Within HSE06, Al on Hf's site next to N on O's site in HfO2 in Pca21 (charge +3, spin 1/2, on the O site with 3 Hf at a mean 2.10 Å, about C1 symmetry, nucleus: Hf with 7 O at 2.09 to 2.25 Å, 3.17 Å from the atom with the most spin) (remark: the electron may be partly the host's own; the isotropic part lacks core polarization) is found to have a principal component of A(¹⁷⁷Hf) with the smallest absolute value of 11.2 MHz, an intermediate-magnitude principal value of the ¹⁷⁷Hf hyperfine tensor of 11.4 MHz and a largest-magnitude principal value of the ¹⁷⁷Hf hyperfine tensor of 15.2 MHz.